DFT results

* monoclinic Au₂AgCa₈ in Cm: r2SCAN calculated energy gap 0.00 eV
* Li4CrW3O12 in P1: HSE06 calculated energy gap 1.06 eV